First-principles data

a-InGaZnO$_{4}$ at a low density of 5.24 g/cm³, Ga atom (bonded to 4 O; 3.97 Å from the defect) at an O vacancy (charge 0; the missing O was bonded to 1 Ga and 3 Zn; nearest metals Ga at 1.6 Å, Zn at 1.7 Å, Zn at 2.5 Å, Zn at 2.6 Å and Zn at 3.7 Å) by DFT-r2SCAN (remark: not checked against measurements; a learned potential made the glass; with the core hole its sign may differ) → initial-state ΔBE(Ga 1s) vs. the Ga mean in the defect-free film -0.03 eV, initial-state Ga 1s core-level binding energy shift relative to the same atom in the defect-free structure 0.02 eV